* CdI2-type PtSe2, freestanding sheet, 1-layer slab: LDA (remark: doubtful: it includes the strain energy of another functional's geometry) heat of formation -0.22 eV atom⁻¹
* TiMo3N4 (P-6m2, no. 187), substitutional Mn impurity at the Mo site (site 2 of 2), 1 out of 12: PBEsol electronic density of states near the Fermi level (within about 0.4 eV) 0.451 states/eV per atom, spin polarization P close to the Fermi level -2.58 %, total magnetic moment per cell 1.937 μB, highest spin moment of any atom 1.859 μB
* Sc2InN3 (1 0 0) (C2/m, no. 12), 4.8 Å thick film: PBE (remark: doubtful: it includes the strain energy of another functional's geometry) specific surface energy 1.97 J/m2
* Ag3In2Sn (P4/mmm, no. 123): r2SCAN lattice constant a 3.113 Å, lattice parameter c 12.92 Å
* BAs, substitutional Ge impurity at the As site in a sheet, 1 out of 16: r2SCAN (remark: doubtful: it includes the strain energy of another functional's geometry) ΔE_sub 1.26 eV
* 6R-TaS2: rev-vdW-DF2 electronic density of states near the Fermi level (within about 0.2 eV) 0.545 states/eV per atom
* In2SeS (P6_3mc, no. 186), freestanding sheet, number of layers: 2: r2SCAN hole effective mass (harmonic mean over directions) 3.538 m0
* Ag3Bi (Pm-3m, no. 221), substitutional Cd impurity at the Bi site, 1 out of 8: LDA ΔE_sub -0.62 eV